Computed values

When NaBaBi (P6̄2m, hexagonal) is calculated with DFT (PBE), the density ρ is 5.43 g/cm3 and the cohesive energy per atom is 2.62 eV atom⁻¹.
When Cs₄CdP₂ (R3̄m, rhombohedral) is calculated with r2SCAN meta-GGA, the volume per atom is 45.7 Å3/atom.
We ran r2SCAN meta-GGA on PdPtB (Fdd2, orthorhombic) and found that its K0 is 231 GPa.
We ran DFT (PBE) on BaIrGe3 (I4mm) and found that its calculated VBM–CBM gap is 0.00 eV.
When Cs₆FeMo₂O₁₀ (P1, triclinic) is calculated with r2SCAN meta-GGA, the volume per atom is 26.4 Å3/atom.
We ran r2SCAN meta-GGA on GaCr₃S₆ (R3, rhombohedral) and found that its maximum local magnetic moment is 2.77 μB, its μ0M is 0.60 T and its energy advantage of parallel spin alignment over the best alternative arrangement is 20 meV per magnetic atom.
We ran r2SCAN meta-GGA on Nb₂Se₃ (P2₁/m, monoclinic) and found that its formation energy is -1.00 eV atom⁻¹.
When CuGaS₂ (Pmc2₁, orthorhombic) is calculated with r2SCAN meta-GGA, the net spin moment is 0.00 μB/atom.
When LuTaO₄ (P2₁, monoclinic) is calculated with r²SCAN, averaged at 300 K, the ⟨mh*⟩ is 2.70 m₀.
We ran r2SCAN meta-GGA on CdBi₂ (I4₁22, tetragonal) and found that its net spin moment is 0.00 μB/atom.
When LiMg2InTe4 (Cmc21) is calculated with r²SCAN+rVV10, the formation energy is -0.88 eV atom⁻¹.
When SrNi₂In₃ (P6/mmm, hexagonal) is calculated with DFT (PBE), the density ρ is 6.99 g/cm3, the E_hull (compound itself excluded from the hull) is 94 meV atom⁻¹, the cohesive energy per atom is 3.21 eV atom⁻¹ and the total DOS at the Fermi energy is 0.71 per eV per atom.
When ReRuRh (Cmcm, orthorhombic) is calculated with r2SCAN meta-GGA, the formation energy is -0.15 eV atom⁻¹.
We ran r²SCAN+rVV10 on CaHf₃Se₆Cl₂ (R3̄m, rhombohedral) and found that its formation energy is -1.83 eV atom⁻¹.
When ZrP₂S₆ (P4₂/m, tetragonal) is calculated with r2SCAN meta-GGA, the density ρ is 2.60 g/cm3, the E_hull (compound itself excluded from the hull) is -15 meV atom⁻¹ and the cohesive energy per atom is 4.15 eV atom⁻¹.
When Ra2Mn2O5 (I4/mmm) is calculated with r2SCAN meta-GGA, the formation energy is -2.38 eV atom⁻¹.
We ran HSE06 hybrid DFT on LiAuS (Fddd, orthorhombic) and found that its calculated VBM–CBM gap is 2.09 eV.
We ran r2SCAN meta-GGA on cubic perovskite TlMnCl₃ and found that its volume per atom is 25.0 Å3/atom.
We ran r²SCAN+U on alpha-PbO2-type MnF₂ and found that its maximum local magnetic moment is 4.23 μB, its μ0M is 0.00 T and its energy advantage of parallel spin alignment over the best alternative arrangement is -18 meV per magnetic atom. When MnF2 (rutile, P42/mnm) is measured, the ordered moment is 5 μB (for Mn).
When SrCu₂O₂ (I4/mmm, tetragonal) is calculated with HSE06 hybrid DFT, the calculated min. direct gap is 2.81 eV. When SrCu2O2 (I41/amd) is measured, the band gap is 3.2 eV (p-type).
We ran DFT (PBE) on FeRu₃Sn₂ (P3̄m1, trigonal) and found that its volume per atom is 15.7 Å3/atom.
When AlTcI₃Cl₄ (P6₃mc, hexagonal) is calculated with r²SCAN+rVV10, the calculated min. direct gap is 1.03 eV.
When Cs₂Cu₃SnF₁₂ (R3̄m, rhombohedral) is calculated with r²SCAN+rVV10, the volume per atom is 16.1 Å3/atom.
We ran DFT (PBE) on CaSnGeF₆ (Cc, monoclinic) and found that its calculated min. direct gap is 4.75 eV.